Simulation summary

amorphous HfO2 with 6.7 OH per nm², reaction O-H* + Hf(NMe2)4 → O-Hf(NMe2)3* + HNMe2 (Hf(NMe2)4 = tetrakis(dimethylamido)hafnium) at a full inhibitor layer of 2,2,6,6-tetramethyl-3,5-heptanedione (enol) (bound by Hthd + OH* → C11H19O2* + H2O; 1.7 per nm²), 1.19 nm² cell
functional: optB88-vdW//r2SCAN+rVV10
remark: not checked against measurements; a surface atom is drawn up, over an unknown barrier; an unconfirmed saddle; one patch of a glass that a learned potential made
transition-state energy (relative to the separated reactants): 0.95 eV
activation barrier (from the adsorbed state): 1.87 eV
shift of the transition-state energy by the inhibitor (inhibited less uninhibited surface, each at its best site): 2.96 eV

α-cristobalite SiO2(101) surface with 4.9 NH2/nm², band of the symmetric N-H stretch of hydrogen-bonded NH2 bonded to Si (one mode per cell) at the reacting site after the step N-H* + Hf(NEtMe)4 → N-Hf(NEtMe)3* + HNEtMe, 1.6 nm² per periodic cell
functional: rev-vdW-DF2
remark: not checked against measurements; one of several forms of this termination; the product may have lower forms
infrared intensity (per cell, field normal to the surface): 64 km/mol